DFT results

At the MACE-MPA-0 (machine-learned potential) level, Y3LuGa3B (space group Cm) (remark: doubtful: the cell and its end members may not have kept one structure) shows a mixing energy relative to Y3LuB4 and Y3LuGa4 in the Cm structure of 132.6 meV/atom.